Q: What does r²SCAN give for Y3NiRh2 (P-3m1)?
A: The mean Bader basin volume (Y) is 14.9 Å³, the mean Bader basin volume (Ni) is 21.3 Å³ and the mean Bader basin volume (Rh) is 26.2 Å³.

Q: What does r2SCAN+rVV10 give for C10H12CuN8O (P-1, No. 2)?
A: The volume is 9.8 Å³/atom.